## near-interface Sn_In after H addition in a stack of amorphous Al₂O₃ on (001)-oriented bixbyite In₂O₃, depth into In₂O₃ (bixbyite) from interface 1: 0.9 Å
HISS results
remark: one site in one model; shallow levels aren't counted
most stable charge state from the valence-band maximum to the conduction-band minimum of bixbyite In₂O₃: 2 e